First-principles data

Compound; Symmetry; System; Functional; Remark; Result
C3 Co1 N2 P1 Sr3; Pm; -; SevenNet-l3i5 (machine-learned potential); -; ΔHf -0.54 eV atom⁻¹
PbCdOCl2; P21/c; (010) surface, 12.1 Å film; HSEsol; -; E_vac − E_CBM 3.40 eV
AlB2-type titanium diboride; -; substitutional Nb on the Ti site, 4.17% Nb; r²SCAN; -; average DOS within approximately ±0.4 eV of the Fermi level 0.153 states/eV per atom
As8 Ga5 In3; Pm; neutral Ga-site vacancy (site 5 of 5), 32-atom cell; r2SCAN+rVV10; -; "calculated largest gap near EF 0.302 eV; calculated electronic gap between occupied and empty levels 0.000 eV"
HfIrGe; P63mc; (11-20) surface, 10.6 Å film; MS-B86bl; doubtful: the cells may differ in a second way, such as a distortion that only some of them made, so their differences needn't come from the stated change; work function 4.28 eV
Mo3 Pt1 Se4 Te4; R3m; -; r²SCAN; -; volume per atom 23.9 Å³ per atom
Al2 Ga3 P4 Sb1; Imm2; neutral Ga on the Al site (next to 2 P and 2 Sb), 50-atom cell, from the pure elements; PET-MAD-S 1.6 (machine-learned potential); -; E_form 0.21 eV
LaTiO3 (lanthanum titanium trioxide); C2/m; (001) surface plane, 11.7 Å film; HSE06; -; E_vac − E_VBM 2.72 eV
RbKCdO2; I4mm; (110) surface, 5.6 Å film; SOGGA; doubtful: it includes the strain energy of another functional's geometry; surface formation energy 0.17 J m⁻²
Pb2 S3 Sn1; Immm; -; TPSS; -; volume per atom 26.0 Å³ per atom
F6 Li1 V1; C2/m; -; r²SCAN; -; "lattice constant a 8.960 Å; cell parameter along the b axis 5.349 Å; unit cell dimension c 5.158 Å"
Al1 Ca4 Zn2; R-3m; -; r²SCAN; -; average DOS within approximately ±0.4 eV of the Fermi level 0.631 states/eV per atom